TiPd6Sb (space group P4/mmm) by r²SCAN → reflectance at 450 nm 65 %, reflectance at 550 nm 62 %, reflectance at 633 nm 65 %, reflectance at 650 nm 65 %
Nb1 Sb1 Ti1 (space group Pnma) by r²SCAN → mean imaginary part of the interband dielectric function from 800 to 2500 nm 39
C7H8BiBr3Te (space group P21/c) by r2SCAN+rVV10 → formation energy -0.16 eV atom⁻¹
As2 Ga1 K2 Li1 (space group Cmce) by r²SCAN → theoretical bandgap energy 1.31 eV
As3 Pd5 Sr1 (space group Cmcm) by r²SCAN → plasma frequency 2.59 eV, root-mean-square Fermi velocity 3.68 ×10⁵ m/s, interconnect figure of merit ρλ 29.2 ×10⁻¹⁶ Ω m², lowest free-carrier plasma energy 2.09 eV, max. plasma freq. 3.13 eV, resistivity × MFP along the best axis 21.3 ×10⁻¹⁶ Ω m²
Ga12 Sc1 Y3 (space group P4/mmm) by r²SCAN → mean atomic volume 18.6 Å3/atom
TaNi2Te2 (space group Pnma) by r2SCAN+rVV10 → average Bader volume per Ni atom 12.5 Å^3, average Bader volume per Ta atom 13.9 Å^3, average Bader volume per Te atom 30.0 Å^3
Co1 Fe1 Pt1 V1 (space group Pmmm) by r²SCAN → N(E_F) including spin-orbit coupling 0.53 per eV per atom, atomization energy per atom with SOC 5.07 eV atom⁻¹
F1 O3 Te1 Y1 (space group P21/m) by HSE → theoretical bandgap energy 4.54 eV
Ag1 O10 P2 V2 (space group P21/c) by r2SCAN+U → per-atom electron population of the occupied O(2p) states 4.9, mean energy of the filled oxygen 2p states measured from the valence band edge -4.33 eV
Cd3 Cs2 F12 Y1 (space group R-3m) by r²SCAN → per-atom electron population of the occupied F(2p) states 5.7, E_F-referenced center of mass of the occupied F 2p partial DOS -1.75 eV
KMnVTe3 (space group P21/m) by r2SCAN+rVV10 → formation energy -0.76 eV atom⁻¹
Br1 Li4 N1 (space group R-3m) by r2SCAN+SOC → energy separation of the spin-split valence bands 0.00 meV, valence-band spin-splitting coefficient α 0.00 eV Å, spin splitting Δ_CB 0.00 meV, CB spin-splitting coefficient α 0.00 eV Å
Nb1 Rh2 Ti3 (space group P4/mmm) by r²SCAN → interband imaginary permittivity ε″ at 0.5 eV 86, interband imaginary permittivity ε″ at 0.75 eV 60, interband imaginary permittivity ε″ at 1 eV 56, interband imaginary permittivity ε″ at 1.25 eV 41, interband imaginary permittivity ε″ at 1.5 eV 33, interband imaginary permittivity ε″ at 2 eV 19
Cu3 Mo4 O12 (space group R-3) by r2SCAN+U → magnetization 0.17 T
Fe2 Ir5 Mn1 (space group Pbam) by r²SCAN → formation energy -0.18 eV atom⁻¹
Ga1 N2 Ti4 (space group Cmcm) by r²SCAN → reflectance at 450 nm 49 %, reflectance at 550 nm 48 %, reflectance at 633 nm 50 %, reflectance at 650 nm 51 %
Ca1 Pt2 Zn2 (space group I4/mmm) by r²SCAN → bulk modulus K 109 GPa
Cl1 La1 O4 S1 (space group P21/c) by r²SCAN → VB1–VB2 splitting 0.00 eV
Cs3Pu2ZrS6 (space group C2/m) by r2SCAN+rVV10 → N(E_F) including spin-orbit coupling 0.41 per eV per atom
cubic inverse perovskite Ca3GeO by r²SCAN → effective mass of electrons 0.12 m₀
Ag1 Cl6 Cr1 Mn1 (space group P-31c) by r2SCAN+U → total magnetic moment per atom 0.89 μB per atom
Ru1 Zn5 Zr6 (space group Cmmm) by r²SCAN → interband imaginary permittivity ε″ at 3 eV 14, interband imaginary permittivity ε″ at 5 eV 7.5
Br4 Ga1 Na1 Zn1 (space group P21/m) by r2SCAN+rVV10 → Zn–Br nearest-neighbor distance 2.37 Å, Na–Br nearest-neighbor distance 2.96 Å, Ga–Br nearest-neighbor distance 2.97 Å
Al8 Ca1 Sr3 (space group R3m) by r²SCAN → Fermi-level density of states 0.45 per eV per atom
O9 Ru3 Sr1 (space group P21/m) by r²SCAN → largest sphere-integrated spin magnetisation 1.02 μ_B, ΔE (lowest non-altermagnetic order minus lowest altermagnetic order) -24 meV per magnetic atom
Ca2 Sc1 Se4 Y1 (space group P2/m) by r²SCAN → formation energy -2.08 eV atom⁻¹
Mg(BF4)2 (space group C2/m) by r2SCAN+rVV10 shifted to the HSE06 gap → refractive index n along [010] at λ = 589 nm 1.34, 589 nm refractive index for polarization 36° off the c-axis 1.34, RI at 589 nm (vibration direction 25° from a) 1.36
Ca1 Cl6 Ti1 Tl1 (space group C2/c) by r2SCAN+U+rVV10 → average Bader volume per Tl atom 32.4 Å^3, average Bader volume per Ca atom 13.2 Å^3, average Bader volume per Ti atom 9.6 Å^3, average Bader volume per Cl atom 33.4 Å^3
CaSn2Sb2 (space group R-3m) by r2SCAN+rVV10 → Fermi-level density of states 0.061 per eV per atom
Pd3 S4 (space group Fd-3m) by r²SCAN → second-order elastic constant C11 151 GPa, second-order elastic constant C12 95.0 GPa, second-order elastic constant C44 28.9 GPa
Cl6 Cs1 K1 Nb1 (space group P-31c) by r2SCAN+rVV10 → hull distance 92 meV per atom, E_coh 3.74 eV atom⁻¹, crystal density 2.52 g/cm^3